{"compound": "CaAu2Se2", "space_group": "P-3m1", "method": "vdW-DF3-opt1", "remark": "doubtful: it includes the strain energy of another functional's geometry", "E_f [eV/atom]": -0.64}
{"compound": "Cs3RbRhO4", "space_group": "Cm", "system": "+3.6% shear strain between [010] and [100]", "method": "M08-HX", "magnetic moment [μB/atom]": 0.33}
{"compound": "Zr4S2Se5Te", "space_group": "No. 156", "method": "LDA", "density of states within about 0.4 eV of the Fermi energy [states/eV per atom]": 0.217}
{"compound": "orthorhombic BaSi2", "system": "at a pressure of 8 GPa", "method": "HSE06", "calculated band gap [eV]": 0.99, "measured": "BaSi2 (orthorhombic BaSi2 type, Pnma) at ambient pressure: band gap 1.3 eV (300 K, indirect)"}
{"compound": "Ta2Se3", "space_group": "No. 11", "method": "HISS", "average volume per atom [Å³/atom]": 19.9}
{"compound": "Ba2PbMnO6", "space_group": "P-3m1", "system": "spins parallel", "method": "HSE06", "magnetic moment [μB/atom]": 0.30}
{"compound": "Al8N2AsP3Sb2", "space_group": "No. 5", "system": "keeping the Ga8N2AsP3Sb2 lattice", "method": "HSE06", "onset of the high-absorption region (α ≥ 10/μm) [eV]": 2.560, "reflectance (589 nm) [%]": 29.96, "refractive index at 589 nm": 3.419, "imaginary part of the refractive index at 589 nm": 0.007, "refractive index at 193 nm": 1.817, "imaginary part of the refractive index at 193 nm": 2.531}
{"compound": "Li7Sn", "space_group": "No. 2", "method": "HSE06", "calculated band gap [eV]": 0.00}